Simulation summary

According to r²SCAN, PdCa₃ in Cmcm has an average volume per atom of 32 Å3/atom. According to r²SCAN, ScP₃ in Im3̄ has an average volume per atom of 22 Å3/atom.